Calculated properties

crystal  symmetry  case  theory  remark  result
YScFe2CGe2  Cm  (010) surface, 5.8 Å film  HSE03  doubtful: it includes the strain energy of another functional's geometry  surface energy γ 1.48 J/m2
SnSiGe4C2  Pm  -  PBEsol  -  volume per atom 16.4 Å³ per atom
In4Ga2Te3Se3  #8  nanosheet, 1 layer  LDA  doubtful: it includes the strain energy of another functional's geometry  heat of formation -0.33 eV per atom
Zr2AuAg  #139  platinum incorporated on the gold sublattice (Pt_Au), 1 in 8  r²SCAN+D3(BJ)+SOC  -  electronic DOS in a window of about ±0.4 eV centered on the Fermi energy 0.921 states/eV per atom
CaRh2GaGe  #107  neutral rhodium antisite on the germanium site (Rh_Ge), 25-atom cell, from the pure elements  r2SCAN  -  E_f 2.15 eV
TiNb4WC4  #2  hafnium incorporated on the titanium sublattice (Hf_Ti), 1 in 4  HSE06  -  substitution energy 0.40 eV
ordered Mg0.5Cd0.5S0.5Se0.5  #156  -  PET-MAD-S 1.6+D3(BJ) (machine-learned potential)  -  volume per atom 25.4 Å³ per atom
EuFCl  #129  (100) surface, 10.1 Å film  HSEsol  -  calculated band gap 2.32 eV